Computed values

the reaction CH3OH* → CH3* + OH* on Ru(0001) precovered with 9.8 CO per nm², 1.02 nm² cell; harmonic transition-state theory on RPBE//rev-vdW-DF2 (remark: the barrier may be too high, as the path starts above the reactants' lowest state); log10 of the rate constant of the forward reaction in s⁻¹ at 200 °C: -7.3; log10 of the rate constant of the forward reaction in s⁻¹ at 300 °C: -3.5; log10 of the rate constant of the forward reaction in s⁻¹ at 400 °C: -0.8; log10 of the reverse rate constant in s⁻¹ at 300 °C, per site at unit coverages: -4.2; log10 of the reactive sticking coefficient at 300 °C, neglecting site blocking by the layer: -22.2
the reaction CH4* → CH3* + H* on Al/Co-terminated CoAl(110) precovered with 7.7 CH3 per nm², 0.91 nm² cell; harmonic transition-state theory on RPBE//rev-vdW-DF2 (remark: the barrier may be too high, as the path starts above the reactants' lowest state; the program warned about an electronic state); log10 of the rate constant of the forward reaction in s⁻¹ at 200 °C: -10.5; log10 of the rate constant of the forward reaction in s⁻¹ at 300 °C: -7.1; log10 of the rate constant of the forward reaction in s⁻¹ at 400 °C: -4.6; log10 of the reactive sticking coefficient at 300 °C, neglecting site blocking by the layer: -20.3
the reaction CHCHCCHCH* → CHCHCCH* + CH* on Ir(100); harmonic transition-state theory on optB88-vdW//rev-vdW-DF2 (remark: the same calculation in rev-vdW-DF2 missed its lab check on barriers); log10 of the rate constant of the forward reaction in s⁻¹ at 200 °C: -1.7; log10 of the rate constant of the forward reaction in s⁻¹ at 300 °C: 0.9; log10 of the rate constant of the forward reaction in s⁻¹ at 400 °C: 2.7; log10 of the reverse rate constant in s⁻¹ at 300 °C, per site at unit coverages: -0.4
surface reaction ZnF(ads) + H(ads) → Zn(ads) + HF(ads) on Pt(111); harmonic transition-state theory on optB88-vdW//rev-vdW-DF2 (remark: the same calculation in rev-vdW-DF2 missed its lab check on barriers; the path's real top is probably higher; only an estimate, as no saddle converged); log10 k_fwd (s⁻¹ per site, unit coverages) at 200 °C: 6.6; log10 k_fwd (s⁻¹ per site, unit coverages) at 300 °C: 8.1; log10 k_fwd (s⁻¹ per site, unit coverages) at 400 °C: 9.1; log10 of the reverse rate constant in s⁻¹ at 300 °C, per site at unit coverages: 13.1
reaction Al(Me-amd)(C2H5)* → Al(C2H5)* + Me-amd* on Al/Cu-terminated η2-CuAl(001) (axes b < c < a), Me-amd: N,N'-dimethylacetamidinate; harmonic transition-state theory on RPBE//rev-vdW-DF2; log10 of the rate constant of the forward reaction in s⁻¹ at 200 °C: 5.1; log10 of the rate constant of the forward reaction in s⁻¹ at 300 °C: 6.7; log10 of the rate constant of the forward reaction in s⁻¹ at 400 °C: 7.7; log10 of the reverse rate constant in s⁻¹ at 300 °C, per site at unit coverages: 4.8
H2(ads) → 2 H(ads) on Mo(321) with 7.2 preadsorbed Cl atoms per nm², 1.11 nm² cell; harmonic transition-state theory on RPBE//rev-vdW-DF2; log10 of the rate constant of the forward reaction in s⁻¹ at 200 °C: 11.8; log10 of the rate constant of the forward reaction in s⁻¹ at 300 °C: 12.0; log10 of the rate constant of the forward reaction in s⁻¹ at 400 °C: 12.1; log10 of the reverse rate constant in s⁻¹ at 300 °C, per site at unit coverages: 7.0; log10 of the reactive sticking coefficient at 300 °C, neglecting site blocking by the layer: -2.6
reaction (EtCp)* → cyclo[C(CHCH3)CHCHCHCH]* + H* on Ni/Si-terminated NiSi(010) (axes b < a < c); harmonic transition-state theory on r2SCAN+rVV10//rev-vdW-DF2 (remark: the same calculation in rev-vdW-DF2 missed its lab check on barriers); log10 of the rate constant of the forward reaction in s⁻¹ at 200 °C: 7.2; log10 of the rate constant of the forward reaction in s⁻¹ at 300 °C: 8.3; log10 of the rate constant of the forward reaction in s⁻¹ at 400 °C: 9.1; log10 of the reverse rate constant in s⁻¹ at 300 °C, per site at unit coverages: 1.6
Al(CH2CHCH2)(C2H5)* dissociation to Al(CH2CHCH2)* + C2H5* on NiAl(100)-Al; harmonic transition-state theory on rev-vdW-DF2 (remark: this method missed its lab check on barriers; the barrier may be far too high, as the path may not begin at the reactant's lowest pose); log10 of the rate constant of the forward reaction in s⁻¹ at 200 °C: 1.8; log10 of the rate constant of the forward reaction in s⁻¹ at 300 °C: 3.6; log10 of the rate constant of the forward reaction in s⁻¹ at 400 °C: 4.9; log10 of the reverse rate constant in s⁻¹ at 300 °C, per site at unit coverages: 2.2
reaction Al(CH3CH(CH2)CH3)3Cl* + ZrCp2Cl* → Zr(CH3CH(CH2)CH3)Cp2Cl* + Al(CH3CH(CH2)CH3)2Cl* on Al-terminated D023-ZrAl3(110); harmonic transition-state theory on optB88-vdW//rev-vdW-DF2 (remark: the same calculation in rev-vdW-DF2 missed its lab check on barriers; a much lower path may exist; only an estimate, as no saddle converged); log10 k_fwd (s⁻¹ per site, unit coverages) at 200 °C: -5.8; log10 k_fwd (s⁻¹ per site, unit coverages) at 300 °C: -2.6; log10 k_fwd (s⁻¹ per site, unit coverages) at 400 °C: -0.3; log10 of the reverse rate constant in s⁻¹ at 300 °C, per site at unit coverages: 0.7
the reaction TiBr* → Ti* + Br* on Al-terminated Al3Ti(110) precovered with 5.7 Al(CH3) per nm², 1.4 nm² cell; harmonic transition-state theory on RPBE//rev-vdW-DF2 (remark: the layer rearranges into a lower form than its reference; the layer has a lower arrangement that the search missed; the barrier may be too high, as the path starts above the reactants' lowest state; the saddle has no imaginary mode on a rigid slab; counts from the reactant's rearranged layer; the top may be too high, as its layer is in a higher form than the reactant's; the search may have missed a lower arrangement of the layer); log10 of the rate constant of the forward reaction in s⁻¹ at 200 °C: -5.4; log10 of the rate constant of the forward reaction in s⁻¹ at 300 °C: -2.3; log10 of the rate constant of the forward reaction in s⁻¹ at 400 °C: -0.1
Co(CH2CHCH2)(CO)3(ads) → Co(CH2CHCH)(CO)3(ads) + H(ads) on the Co(0001) surface; harmonic transition-state theory on rev-vdW-DF2 (remark: this method missed its lab check on barriers; a ligand is bound by another atom than usual; it probably has a faster way to split); log10 of the rate constant of the forward reaction in s⁻¹ at 200 °C: 9.1; log10 of the rate constant of the forward reaction in s⁻¹ at 300 °C: 9.8; log10 of the rate constant of the forward reaction in s⁻¹ at 400 °C: 10.3
reaction SiH3N(CH3)2* → SiH2N(CH3)2* + H* on Si-terminated tetragonal WSi2(112) precovered with 9.6 CO per nm², 1.24 nm² cell; harmonic transition-state theory on r2SCAN+rVV10//rev-vdW-DF2 (remark: the same calculation in rev-vdW-DF2 missed its lab check on clean surfaces' barriers; the surface itself rearranges; the layer rearranges into a lower form than its reference; an adsorbed state may be short-lived; the layer has a lower arrangement that the search missed; the barrier may be far too high, as the path may not begin at the reactant's lowest pose; the saddle has no imaginary mode on a rigid slab; counts from the reactant's rearranged layer; the search may have missed a lower arrangement of the layer; may include a further rebuilding of the surface; the layer is metastable; may be too fast, as any rise to the separated fragments isn't counted); log10 of the rate constant of the forward reaction in s⁻¹ at 200 °C: 4.0; log10 of the rate constant of the forward reaction in s⁻¹ at 300 °C: 5.5; log10 of the rate constant of the forward reaction in s⁻¹ at 400 °C: 6.6
reaction Al(EtCp)(CH3)2* → Al(EtCp)(CH3)* + CH3* on Al/Ir-terminated IrAl(110); harmonic transition-state theory on RPBE//rev-vdW-DF2 (remark: an adsorbate's ring lies on the surface, and has nearly left its metal); log10 of the rate constant of the forward reaction in s⁻¹ at 200 °C: 10.0; log10 of the rate constant of the forward reaction in s⁻¹ at 300 °C: 10.5; log10 of the rate constant of the forward reaction in s⁻¹ at 400 °C: 10.9; log10 of the reverse rate constant in s⁻¹ at 300 °C, per site at unit coverages: 4.8
the reaction CH3CH2I* → C2H5* + I* on Rh(111) precovered with 1.3 hfac per nm², 1.57 nm² cell, hfac: hexafluoroacetylacetonate; harmonic transition-state theory on rev-vdW-DF2 (remark: this method missed its lab check on clean surfaces' barriers; further bonds break past the saddle); log10 of the rate constant of the forward reaction in s⁻¹ at 200 °C: 10.7; log10 of the rate constant of the forward reaction in s⁻¹ at 300 °C: 11.1; log10 of the rate constant of the forward reaction in s⁻¹ at 400 °C: 11.4; log10 of the reverse rate constant in s⁻¹ at 300 °C, per site at unit coverages: 0.4
the reaction Si3H8* → SiH3SiH2SiH2* + H* on Si-terminated MnP-type RhSi(011) (axes b < a < c) precovered with 4.4 PF3 per nm², 1.58 nm² cell; harmonic transition-state theory on rev-vdW-DF2 (remark: this method missed its lab check on clean surfaces' barriers; it may split as it lands; the saddle has no imaginary mode on a rigid slab); log10 of the rate constant of the forward reaction in s⁻¹ at 200 °C: 10.6; log10 of the rate constant of the forward reaction in s⁻¹ at 300 °C: 10.6; log10 of the rate constant of the forward reaction in s⁻¹ at 400 °C: 10.6
SiHCl3* → SiCl3* + H* on Si-terminated C54-TiSi2(111) with 13.2 F/nm² preadsorbed, 1.36 nm² cell; harmonic transition-state theory on RPBE//rev-vdW-DF2 (remark: the surface itself rearranges; the layer rearranges into a lower form than its reference; the barrier may be too high, as the path starts above the reactants' lowest state; counts from the reactant's rearranged layer; the top may be too high, as its layer is in a higher form than the reactant's; the search may have missed a lower arrangement of the layer; may include a further rebuilding of the surface; the layer is metastable; may be too fast, as any rise to the separated fragments isn't counted; the reactant is unbound in this method, so this means little); log10 of the rate constant of the forward reaction in s⁻¹ at 200 °C: -16.3; log10 of the rate constant of the forward reaction in s⁻¹ at 300 °C: -11.3; log10 of the rate constant of the forward reaction in s⁻¹ at 400 °C: -7.7
bond scission in SiH3SiH2* to give SiH3* and SiH2* on Si-terminated Mo3Si(110) with a pre-existing Cl adlayer of 4.4 atoms per nm², 1.35 nm² cell; harmonic transition-state theory on rev-vdW-DF2 (remark: this method missed its lab check on clean surfaces' barriers; the layer rearranges into a higher form than its reference, and a lower one may exist; an adsorbate has partly split; an adsorbed state may be short-lived); log10 of the rate constant of the forward reaction in s⁻¹ at 200 °C: 9.4; log10 of the rate constant of the forward reaction in s⁻¹ at 300 °C: 10.0; log10 of the rate constant of the forward reaction in s⁻¹ at 400 °C: 10.5
the reaction SiBr2CH3* → SiBrCH3* + Br* on Si-terminated Mo5Si3(110); harmonic transition-state theory on RPBE//rev-vdW-DF2 (remark: the saddle is mainly another motion than the bond's breaking); log10 of the rate constant of the forward reaction in s⁻¹ at 200 °C: 11.6; log10 of the rate constant of the forward reaction in s⁻¹ at 300 °C: 11.8; log10 of the rate constant of the forward reaction in s⁻¹ at 400 °C: 11.9; log10 of the reverse rate constant in s⁻¹ at 300 °C, per site at unit coverages: 3.2
Si3H8* → SiH3SiH2* + SiH3* on Cp-precovered (1.9 nm⁻²) Co/Si-terminated CoSi(100), 1.56 nm² cell; harmonic transition-state theory on r2SCAN+rVV10//rev-vdW-DF2 (remark: the same calculation in rev-vdW-DF2 missed its lab check on clean surfaces' barriers; an adsorbate has partly split; an adsorbed state may be short-lived; it may split as it lands; the slab's lower magnetic state isn't used); log10 of the rate constant of the forward reaction in s⁻¹ at 200 °C: 7.9; log10 of the rate constant of the forward reaction in s⁻¹ at 300 °C: 8.8; log10 of the rate constant of the forward reaction in s⁻¹ at 400 °C: 9.4
reaction Pt(CH3)3(Cp)* → Pt(CH2)(CH3)2(Cp)* + H* on Si-terminated PtSi(011) (axes b < a < c) precovered with 5.7 Cl per nm², 1.58 nm² cell; harmonic transition-state theory on rev-vdW-DF2 (remark: this method missed its lab check on clean surfaces' barriers; the surface itself rearranges; the layer rearranges into a higher form than its reference, and a lower one may exist; may be too fast, as any rise to the separated fragments isn't counted); log10 of the rate constant of the forward reaction in s⁻¹ at 200 °C: -16.7; log10 of the rate constant of the forward reaction in s⁻¹ at 300 °C: -11.8; log10 of the rate constant of the forward reaction in s⁻¹ at 400 °C: -8.4; log10 of the reactive sticking coefficient at 300 °C, neglecting site blocking by the layer: -26.2
reaction MoO2Cl2* → MoO2Cl* + Cl* on Si-terminated tetragonal MoSi2(112) precovered with 6.5 CH3 per nm², 1.24 nm² cell; harmonic transition-state theory on optB88-vdW//rev-vdW-DF2 (remark: the same calculation in rev-vdW-DF2 missed its lab check on clean surfaces' barriers; the surface itself rearranges; the layer rearranges into a higher form than its reference, and a lower one may exist; it may split as it lands; the layer has a lower arrangement that the search missed; may include a further rebuilding of the surface; may be too fast, as any rise to the separated fragments isn't counted); log10 of the rate constant of the forward reaction in s⁻¹ at 200 °C: 11.2; log10 of the rate constant of the forward reaction in s⁻¹ at 300 °C: 11.4; log10 of the rate constant of the forward reaction in s⁻¹ at 400 °C: 11.6
splitting of adsorbed cyclo[CH(SiI2)CHCHCHCH] into adsorbed Cp and adsorbed SiI2 on the Co/Si-terminated (110) facet of CoSi2; harmonic transition-state theory on optB88-vdW//rev-vdW-DF2 (remark: the same calculation in rev-vdW-DF2 missed its lab check on barriers; further bonds break past the saddle); log10 of the rate constant of the forward reaction in s⁻¹ at 200 °C: 5.2; log10 of the rate constant of the forward reaction in s⁻¹ at 300 °C: 6.6; log10 of the rate constant of the forward reaction in s⁻¹ at 400 °C: 7.5
elementary step SiH2Cl2* → SiHCl2* + H* on δ-phase Ni2Si(100) in the b < a < c axis setting (Ni termination) with Cl pre-adsorbed at 5.7 per nm², 1.05 nm² cell; harmonic transition-state theory on optB88-vdW//rev-vdW-DF2 (remark: the same calculation in rev-vdW-DF2 missed its lab check on clean surfaces' barriers; the layer rearranges into a higher form than its reference, and a lower one may exist); log10 of the rate constant of the forward reaction in s⁻¹ at 200 °C: 9.9; log10 of the rate constant of the forward reaction in s⁻¹ at 300 °C: 10.4; log10 of the rate constant of the forward reaction in s⁻¹ at 400 °C: 10.9; log10 of the reverse rate constant in s⁻¹ at 300 °C, per site at unit coverages: 8.7
the reaction Hf(N(CH3)2)2Cp(NH)* → Hf(N(CH3)2)2(Cp)* + NH* on Hf/N-terminated HfN(100); harmonic transition-state theory on rev-vdW-DF2 (remark: this method missed its lab check on barriers; the barrier may be far too high, as the path may not begin at the reactant's lowest pose; only an estimate, as no saddle converged); log10 of the rate constant of the forward reaction in s⁻¹ at 200 °C: -5.4; log10 of the rate constant of the forward reaction in s⁻¹ at 300 °C: -2.2; log10 of the rate constant of the forward reaction in s⁻¹ at 400 °C: 0.1; log10 of the reverse rate constant in s⁻¹ at 300 °C, per site at unit coverages: 9.0